Within PBEsol + Boltzmann transport with a constant relaxation time, VCoB3 (Cmcm) (r2SCAN structure, axes c < a < b) (remark: the same calculation in r2SCAN missed its lab check on Hall coefficients for a constant mean free path; the mean Hall coefficient's sign depends on the scattering that is assumed; so anisotropic that a polycrystal's value can lie far from the mean) is found to have an ordinary Hall coefficient R0 at 295 K in a weak field parallel to a (negative for electron-like carriers) of -0.975 ×10⁻¹⁰ m³/C, an ordinary Hall coefficient R0 at 295 K in a weak field parallel to b (negative for electron-like carriers) of -1.15 ×10⁻¹⁰ m³/C, a normal Hall coefficient at 295 K in a weak magnetic field parallel to c (negative for n-type conduction) of 2.97 ×10⁻¹⁰ m³/C and an ordinary Hall effect (OHE) coefficient averaged over orientations at 295 K (weak field, negative for electrons) of 0.282 ×10⁻¹⁰ m³/C.
Within HSE06 on r2SCAN+rVV10 geometries, polar orthorhombic Hf0.5Zr0.5O2 (space group 29) with cation-site Gd at 6.25% and compensating O vacancies on 1.56% of the O sublattice (uniform switching through the tetragonal structure, (111) film, ε_biax = +3%, one quasirandom Hf15Zr15Gd2O63 cell) (remark: 4f levels left out) is found to have a calculated bandgap (at the transition state) of 5.05 eV.